| formula | space group | system | method | remark | result |
|---|---|---|---|---|---|
| (112̄0) MoV₂CrN₄ surface | P3m1 | 4.1 Å film | HISS | doubtful: this k-mesh is coarse for a metal | E_vac − E_F 4.0 eV |
| RbHgBr3 | C2/m | (001) surface, 10.2 Å film | HSE06 | - | mean NN distance 2.785 Å; separation of the film's two opposite outermost atomic planes 8.059 Å; shortest interatomic distance 2.556 Å |